Q: What does GGA-PBE give for the (010) facet of Ti$_{2}$HfCN$_{2}$ (#44) (6.5 Å film)?
A: The density of states within about 0.2 eV of the Fermi level is 0.353 states/eV per atom.

Task: estimate the PET-MAD-S 1.6+D3(BJ) (machine-learned potential) result for a nanosheet of BiSbSTe$_{2}$ (#160) (1 layer).
Answer: energy of formation -0.20 eV per atom

Task: estimate the HSE06@PBE result for a V$_{O}^{×}$ center (site 4 of 6) in MgSnO$_{2}$ (#6) (24-atom cell).
Answer: calculated widest gap near the Fermi level 0.497 eV and calculated gap between filled and empty levels 0.497 eV

Task: estimate the GGA-PBE result for ZrPtSi$_{2}$ (#31) (remark: without LO-TO splitting).
Answer: top optical phonon 340 cm⁻¹